First-principles data

According to r²SCAN+D3(BJ), TiZr3SeTe7 in Pm has a ρ of 6.133 g/cm^3, an average nearest-neighbor distance of 2.798 Å, a cell parameter a of 6.763 Å, a lattice parameter b of 3.908 Å, a c-axis length of 13.25 Å and a β angle of the conventional unit cell of 90.22 deg.

According to r²SCAN, AuPO4 in I-4, tetragonal has a ρ of 6.489 g/cm^3, an average nearest-neighbor distance of 1.619 Å, a cell parameter a of 5.919 Å and a ⟨dNN⟩ (P site, 4-fold coordination) of 1.543 Å.

According to r²SCAN, Al5P3NSb in R3m has a ρ of 3.030 g/cm^3, an average nearest-neighbor distance of 2.266 Å, a cell parameter a of 3.807 Å, a c-axis length of 47.64 Å and a ⟨dNN⟩ (N site, 4-fold coordination) of 2.152 Å.

According to GGA-PBEsol, Li2Au2SnPbO4 in C2 has a ρ of 8.615 g/cm^3, an average nearest-neighbor distance of 1.969 Å, a cell parameter a of 8.379 Å, a lattice parameter b of 8.073 Å, a c-axis length of 6.086 Å and a β angle of the conventional unit cell of 131.7 deg.